Computed values

Sn$_5$Ge$_7$ in P3, substitutional indium impurity at the tin site (next to 1 Ge and 3 Sn), site fraction 1/15 | DFT-HSE06 | D(E) averaged from about 0.4 eV below to about 0.4 eV above E$_F$: 0.110 states/eV per atom
MgYIn in P$\bar{6}$2m | r²SCAN+SOC | D(E) averaged from about 0.4 eV below to about 0.4 eV above E$_F$: 0.282 states/eV per atom
LaAlO in P4/nmm | vdW-DF-C09 | D(E) averaged from about 0.4 eV below to about 0.4 eV above E$_F$: 0.462 states/eV per atom
CdHg3S4 in Pm-3m | DFT-r2SCAN | D(E) averaged from about 0.4 eV below to about 0.4 eV above E$_F$: 0.301 states/eV per atom
Cs2PbCrCl6 in I4/m | DFT-PBEsol | D(E) averaged from about 0.4 eV below to about 0.4 eV above E$_F$: 0.205 states/eV per atom | electron spin polarization in an energy window around E$_F$: 100 % | largest atomic spin magnetic moment: 3.437 Bohr magnetons
HfRhAl in Pnma, Sn substituting for Al, 1 in 8 | optPBE-vdW | D(E) averaged from about 0.4 eV below to about 0.4 eV above E$_F$: 0.521 states/eV per atom
TaWIr$_6$ in P4/mmm | DFT-HSE06 | D(E) averaged from about 0.4 eV below to about 0.4 eV above E$_F$: 0.336 states/eV per atom
Ba$_2$Nb$_5$O$_9$ in P4/mmm, substitutional chlorine impurity at the oxygen site (site 1 of 4), site fraction 1/18 | r²SCAN+SOC | D(E) averaged from about 0.4 eV below to about 0.4 eV above E$_F$: 0.217 states/eV per atom